DFT results

According to r²SCAN, Mg3Ga2 [R-3c] has a ρλ product along the least favorable axis of 16.4 ×10⁻¹⁶ Ω m².
According to r²SCAN, La2Ru3Ge5 [Ibam] has a ρλ product along the least favorable axis of 134 ×10⁻¹⁶ Ω m².
According to r²SCAN, VMoP2 [Imm2] has a ρλ product along the least favorable axis of 14.3 ×10⁻¹⁶ Ω m².
At the r²SCAN level, PdAuSn6 [C2/m] shows a ρλ product along the least favorable axis of 26.9 ×10⁻¹⁶ Ω m².
According to r²SCAN, TiPdSb [Pnma] has a ρλ product along the least favorable axis of 82.4 ×10⁻¹⁶ Ω m² and a charge-current spin polarization P_j of 80 %.
According to r²SCAN, Zr2Cr4Ge3C3 [C2/c] has a ρλ product along the least favorable axis of 36.3 ×10⁻¹⁶ Ω m².
At the r²SCAN level, ScCoSi2 [Pnma] shows a ρλ product along the least favorable axis of 116 ×10⁻¹⁶ Ω m².
At the r²SCAN level, Sr3Pt3Cu [C2/m] shows a ρλ product along the least favorable axis of 57.8 ×10⁻¹⁶ Ω m².
According to r²SCAN, TaMo3Fe8 [P3m1] has a ρλ product along the least favorable axis of 19.0 ×10⁻¹⁶ Ω m² and a charge-current spin polarization P_j of -9 %.
According to r²SCAN, BaSc2S3 [P-3m1] has a ρλ product along the least favorable axis of 23.3 ×10⁻¹⁶ Ω m².
According to r²SCAN, Rh2TaIn [Pmmm] has a ρλ product along the least favorable axis of 24.0 ×10⁻¹⁶ Ω m².
According to r²SCAN, PdPt2Sn6 [P-3m1] has a ρλ product along the least favorable axis of 19.3 ×10⁻¹⁶ Ω m².